| formula | case | method | remark | initial-state O 1s core-level shift (CLS) from the mean O binding energy in the defect-free film [eV] | initial-state O 1s core-level binding energy shift relative to the same atom in the defect-free structure [eV] |
|---|---|---|---|---|---|
| InGaZnO4 (amorphous, low density, 4.75 g/cm³) | O atom (bonded to 2 In and 2 Zn; 2.97 Å from the defect) at an O vacancy (charge +2; the missing O was bonded to 1 In and 3 Zn; nearest metals In at 2.0 Å, Zn at 2.0 Å, Zn at 2.3 Å, Zn at 3.1 Å and Zn at 3.2 Å) | r2SCAN | not checked against measurements; a learned potential made the glass; without the cell's charged background, about 0.2 eV higher per unit of positive charge; with the core hole its sign may differ | 0.02 | 0.17 |